Calculated properties

## tetragonal Ta2NbMo3 in P4/mmm, no. 123
DFT-r2SCAN results
volume: 17 Å³/atom

## tetragonal HfPd5Zn in P4/mmm, no. 123
rVV10+SOC results
density of states within about 0.4 eV of the Fermi level: 0.577 states/eV per atom

## CsCuSe in Cmcm
DFT-HSE06 results
calculated band gap: 2.8 eV

## (010) monoclinic La4AuBr5 surface in C2/m, no. 12, film thickness 4.1 Å
DFT-PBEsol results
density of states within about 0.2 eV of the Fermi level: 0.664 states/eV per atom

## tetragonal SrRhCoSi2 in I-4m2, no. 119
rVV10 results
density of states within about 0.4 eV of the Fermi level: 0.452 states/eV per atom

## tetragonal Mg3BN3 in P4/mmm, no. 123, substitutional iron on the boron site, 1 out of 8
HSE12 results
calculated widest gap near the Fermi level: 2.218 eV
calculated gap between filled and empty levels: 0.000 eV
net spin moment of the cell: 1 μB

## rhombohedral YSc3Ni4 in R-3m, no. 166, neutral scandium-on-nickel antisite defect (11-fold site), 32-atom cell, chemical potentials of the pure elements
SevenNet-l3i5 (machine-learned potential) results
formation energy: 1.8 eV

## (001) tetragonal ordered Ta0.2Nb0.8 surface in I4/m, no. 87, film thickness 9.8 Å
DFT-HSE06 results
calculated band gap: 0.0 eV

## orthorhombic La2PdCu3Al4 in C222, no. 21, substitutional lithium on the copper site (4-fold site), 1 out of 9
DFT-PBEsol results
substitution energy: 0.4 eV

## rhombohedral Sr2YAsO6 in R-3, no. 148, substitutional silicon on the arsenic site, 1 out of 4
DFT-PBEsol results
remark: doubtful
substitution energy: -2.2 eV

## monoclinic ordered Ga0.625Al0.375As0.5Sb0.5 in Cm, no. 8, neutral vacancy on the arsenic sublattice (site 2 of 4), 32-atom cell, chemical potentials of the pure elements
DFT-PBEsol results
remark: doubtful
formation energy: 2.8 eV

## tetragonal WO3 in P4/nmm, no. 129
DFT-r2SCAN results
onset of strong absorption (10 per μm): 2.274 eV
refractive index at 193 nm: 0.962
observed: WO3 (P21/c): refractive index 2.5 (single crystal, 298 K, mean of principal indices, modified Chaulnes method)

## SnO2 in P-3m1, sheet, 1 layer
rev-vdW-DF2 results
remark: doubtful
hole mass (harmonic mean over directions): 3.606 m_e

## Sc5Ti3N8 in R-3m, neutral N vacancy (next to 4 Sc and 2 Ti), 32-atom cell
r²SCAN+D3(BJ) results
density of states within about 0.4 eV of the Fermi level: 0.282 states/eV per atom

## (100) orthorhombic La3Ir surface in Pnma, no. 62, film thickness 11.0 Å
DFT-r2SCAN results
surface energy: 1.0 J/m2

## HfP2O6ClF in P3m1
r²SCAN+D3(BJ) results
remark: doubtful
mean electron effective mass: 1.07 m_e

## D022 TaAl3 in I4/mmm, Li substituting for Ta, 1 in 9
DFT-PBEsol results
density of states within about 0.4 eV of the Fermi level: 0.218 states/eV per atom

## HfNb2Mo in P4/mmm, (110) surface, 4.6 Å film
DFT (LDA) results
remark: doubtful: it includes the strain energy of another functional's geometry
surface energy: 2.3 J/m2

## NaNiO6I in P312, (11-20) surface, 7.4 Å film
DFT-PBEsol results
surface energy: 1.2 J/m2

## InAu3Sn3 in R-3
DFT-PBEsol results
density of states within about 0.4 eV of the Fermi level: 0.421 states/eV per atom

## tetragonal SrPd4Si2 in P4_2/mnm, no. 136, neutral native strontium interstitial, supercell of 28 atoms
DFT-r2SCAN results
remark: doubtful: the cell, or its vacuum, may be too small for this result
density of states within about 0.4 eV of the Fermi level: 0.372 states/eV per atom

## (100) monoclinic MoIr4Cu3Al4 surface in C2, no. 5, film thickness 8.1 Å
DFT-r2SCAN results
density of states within about 0.2 eV of the Fermi level: 0.525 states/eV per atom

## Ag4CdGe2S7 in Cc, Zn substituting for Ge (site 2 of 2), 1 in 4
DFT-PBEsol results
substitution energy: 0.6 eV

## triclinic Nb4Ru in P-1, no. 2, neutral hydrogen interstitial, supercell of 35 atoms
DFT-PBEsol results
density of states within about 0.4 eV of the Fermi level: 0.751 states/eV per atom